Calculated properties

We ran ωB97M-V//ωB97X-D3(BJ) on the process CH$_{2}$FBr(g) + e⁻ → CH$_{2}$F(g) + Br⁺(g) + 2e⁻ and found that its reaction threshold energy from thermochemistry at 0 K is 14.59 eV.
We ran PBE0-D3(BJ)//ωB97X-D3(BJ) on the gas-phase dissociative electron attachment e⁻ + Ge2H6 → GeH2(GeH3) + H⁻ (remark: not checked against measurements) and found that its reaction threshold energy from thermochemistry at 0 K is 2.77 eV.
When the gas-phase dissociative electron attachment e⁻ + SiCl(OMe)3 → SiCl(OMe)2⁻ + OCH3 is calculated with PBE0-D3(BJ)//ωB97X-D3(BJ) (remark: not checked against measurements), the reaction threshold energy from thermochemistry at 0 K is 3.02 eV.
We ran CCSD(T)//ωB97X-D3(BJ) on the EI fragmentation AlH(SiH$_{3}$) + e⁻ → [SiH$_{3}$]⁺ + AlH + 2e⁻ (gas phase) (remark: not checked against measurements) and found that its reaction threshold energy from thermochemistry at 0 K is 9.59 eV.
When the process e⁻ + InCl$_{2}$(NH$_{3}$) → InCl(NH$_{3}$)⁻ + Cl (DEA, gas phase, product anion as loosely associated fragments) is calculated with ωB97M-V//ωB97X-D3(BJ) (remark: not checked against measurements), the reaction threshold energy from thermochemistry at 0 K is 2.15 eV.
When the gas-phase ion-pair formation e⁻ + InCpMe → InMe⁺ + Cp⁻ + e⁻ is calculated with CCSD(T)//ωB97X-D3(BJ) (remark: not checked against measurements), the reaction threshold energy from thermochemistry at 0 K is 6.80 eV.
When the gas-phase dissociative ionization e⁻ + BCl2(Me-amd) → BCl(Me-amd)⁺ + Cl + 2 e⁻ (Me-amd: N,N'-dimethylacetamidinato) is calculated with r2SCAN-D4//ωB97X-D3(BJ) (remark: not checked against measurements), the reaction threshold energy from thermochemistry at 0 K is 9.89 eV.
We ran B2GP-PLYP-D3(BJ)//ωB97X-D3(BJ) on the gas-phase dissociative electron attachment e⁻ + EtSH → CH2SH⁻ + CH3 (parent molecule: ethanethiol) (remark: not checked against measurements) and found that its reaction threshold energy from thermochemistry at 0 K is 2.98 eV.
When the gas-phase ion-pair formation e⁻ + PtF6 → PtF5⁺ + F⁻ + e⁻ is calculated with r2SCAN-D4//ωB97X-D3(BJ) (remark: not checked against measurements), the reaction threshold energy from thermochemistry at 0 K is 11.95 eV.
We ran CCSD(T)//ωB97X-D3(BJ) on the process IrFCl$_{3}$(g) + e⁻ → IrFCl$_{2}$(g) + Cl⁺(g) + 2e⁻ (remark: not checked against measurements) and found that its reaction threshold energy from thermochemistry at 0 K is 15.24 eV.
We ran CCSD(T)//ωB97X-D3(BJ) on dissociative electron attachment to gas-phase CrO$_{2}$I$_{2}$ yielding CrOI$_{2}$⁻ + O (remark: not checked against measurements; a large triples correction) and found that its reaction threshold energy from thermochemistry at 0 K is 1.66 eV.
When the gas-phase ion-pair formation e⁻ + TeMeCl → TeMe⁺ + Cl⁻ + e⁻ is calculated with CCSD(T)//ωB97X-D3(BJ) (remark: not checked against measurements), the reaction threshold energy from thermochemistry at 0 K is 7.39 eV.